Calculated properties

Within RPBE//r2SCAN+rVV10, the reaction N-H* + MoO2Cl2 → N-MoO2Cl* + HCl on TiN(111), with a full layer of NH in the places of the next N (0.93 nm² cell) (remark: r2SCAN+rVV10 missed its lab check on barriers; crowded by its periodic images; the adsorbed molecule is an ion) is found to have an activation barrier relative to the adsorbed state of 1.86 eV.

The reaction MoO2Br2 → MoO2Br2(HO)* (in which the surface's Si-O bond parts, with what it took from the surface in brackets) on β-phase Si3N4(0001) covered by 6.0 OH and 6.0 NH per nm² (1.50 nm² cell) was studied in r2SCAN+rVV10 (remark: this method missed its lab check on barriers; the slab has a lower form), where its activation barrier relative to the adsorbed state equals 1.60 eV and its ETS relative to the separated reactants equals 0.77 eV.

The reaction SiH2Cl* → SiH2* + Cl* (decomposition of an adsorbed fragment; the group's Cl moves to a surface Si atom that is two bonds from its site, and its Si atom bonds to a surface Si atom that is two bonds from its site) at the two atoms of one dimer (Si-SiH2Cl and Si-Cl) on otherwise clean Si(001)-2×1, with one C atom just under the site (2.36 nm² cell) was studied in RPBE//r2SCAN+rVV10 (remark: r2SCAN+rVV10 missed its lab check on barriers; a state with two lone dangling bonds may have a lower, spin-polarized form; other bonds change too), where its barrier height equals 0.94 eV and its reverse reaction barrier equals 0.73 eV.

The reaction RuCpEt(CO)2 → Ru(C5H5)Et(CO)* + CO* (RuCpEt(CO)2 = dicarbonyl(cyclopentadienyl)(ethyl)ruthenium) on clean Pt(111) surface (1.07 nm² cell) was studied in rev-vdW-DF2//r2SCAN+rVV10 (remark: r2SCAN+rVV10 missed its lab check on barriers; its electronic state is in doubt), where its activation barrier relative to the adsorbed state equals 0.35 eV and its ETS relative to the separated reactants equals -1.79 eV.

Within rev-vdW-DF2//r2SCAN+rVV10, the reaction SiMe3(NMe2) → SiMe3* + NMe2* (SiMe3(NMe2) = (dimethylamino)trimethylsilane) on (0001) surface of ruthenium with all fcc hollow sites occupied by hydrogen atoms (1.01 nm² cell) (remark: r2SCAN+rVV10 missed its lab check on barriers) is found to have an activation barrier relative to the adsorbed state of 2.31 eV and an ETS relative to the separated reactants of 1.70 eV.

Within HSE06-D3(BJ)//r2SCAN+rVV10, the etch step (*Si)2(*SiI)SiI + I(g) → (*Si)2SiI2 + *SiI• (I• breaking the Si-Si dimer bond) on Si(100)-(2×1) slab fully I-capped at the dimers, one I per dimer atom (1.18 nm² cell) (remark: this method missed its lab check on barriers; a higher saddle may lie on the way; includes the strain of a crowded layer; semilocal DFT tends to lower or remove radicals' barriers; the saddle may be that of another motion) is found to have an Ea from the adsorbed state of 1.29 eV.

The etch step (*O)3Si(OH) + HF(g) → (*O)2SiF(OH) + *OH (HF breaking the Si-O back bond) on a-SiO2 (1.4 free OH nm⁻²) (at the Si that starts bonded to O at 1.62, O at 1.63, O at 1.65 and O at 1.66 Å, whose 1.66 Å bond breaks, 1.45 nm² cell) was studied in r2SCAN+rVV10 (remark: this method missed its lab check on barriers; one patch of a glass that a learned potential made; one site of one small amorphous model; the surface is metastable, as it has a lower form), where its Ea (from the adsorbed state) equals 0.68 eV, its TS energy relative to isolated reactants equals 0.25 eV and its activation energy of the reverse reaction equals 2.27 eV.

The reaction OH* + EtOH → OEt* + H2O (EtOH = ethanol) on amorphous WO3 with 4.1 × 10¹⁴ OH/cm² (model of W native oxide) (1.46 nm² cell) was studied in rev-vdW-DF2//r2SCAN+rVV10 (remark: r2SCAN+rVV10 missed its lab check on barriers; one patch of a glass that a learned potential made), where its activation barrier relative to the adsorbed state equals 1.37 eV and its ETS relative to the separated reactants equals 0.49 eV.

Within r2SCAN+rVV10, the reaction O-H* + SiMe3Cl → O-SiMe3* + HCl (first ligand exchange) on hydroxylated α-Al2O3(0001) surface (15.3 bridging OH nm⁻²) (1.37 nm² cell) (remark: this method missed its lab check on barriers; a lower path may exist) is found to have an Ea from the adsorbed state of 1.76 eV, an ETS relative to separated reactants of 1.24 eV and an overall barrier height, largest energy difference between any state and a later, higher one, counting desorption of 1.76 eV.

The reaction Si-Si + NH3 → Si-NH2 + H-Si of one molecule with one Si-Si bond in hydrogenated amorphous silicon, with 10% H (modelled as H12Si108) (at one 2.48 Å bond picked for a low transition state, with the attacked Si bonded to 1 H and 3 Si, and the leaving Si to 4 Si at angles of 101°, 118° and 126° to the bond) was studied in r2SCAN on r2SCAN+rVV10 geometries (remark: barely checked against measurements; a learned potential made the glass; other bonds change too; probably about 0.2 eV too low, to judge by coupled cluster on molecules; the highest of 2 saddles; includes the molecule's move from another atom, where it may react more easily), where its ETS − E(lowest state of the molecule beside the bond) equals 1.46 eV.

Within rev-vdW-DF2//r2SCAN+rVV10, the reaction Cl* + H* → HCl(g) (recombinative desorption) at neighbouring atoms of two dimers in one row (Ge-Cl and Ge-H) on otherwise clean pseudomorphic Si0.5Ge0.5(001)-2×1 on Si (−2.0% in-plane strain) (2.36 nm² cell) (remark: r2SCAN+rVV10 missed its lab check on barriers; one random arrangement of the alloy; the saddle may be that of another motion) is found to have a barrier height of 1.15 eV, a reverse activation barrier measured from the adsorbed final state of 0.13 eV and an overall barrier height, largest energy difference between any state and a later, higher one, counting desorption of 1.43 eV.

Within RPBE//r2SCAN+rVV10, the reaction Bi (adatom) + Sb (top layer) → Bi (top layer) + Sb (adatom) (an adatom's exchange into the top layer) on clean GaSb(110) (1.58 nm² cell) (remark: not checked against measurements) is found to have a barrier height of 0.84 eV and a reverse reaction barrier of 0.63 eV.